Simulation summary

With PET-OMAD-S (machine-learned potential), we obtain for tetragonal HfTaZnGa (No. 119) a bulk modulus B_0 of 141 GPa.
Calculations on rhombohedral In3Al4P7 (No. 160) with PET-OMat-S (machine-learned potential) yield a bulk modulus B_0 of 71 GPa.
With PBEsol, we obtain for Mg2CdHgS2Se2 (Pmm2) a bulk modulus B_0 of 54 GPa.
With revPBE0+SOC, we obtain for monoclinic Ga2Al2PSb2As (No. 5) a bulk modulus B_0 of 65 GPa.